Compound; Symmetry; Theory; Remark; Energy of mixing from Ba3V2O8 and Sr3V2O8 in the R-3m structure [meV/atom]
V2Sr2BaO8; R3m; WC; doubtful: it includes the strain energy of another functional's geometry; 18.13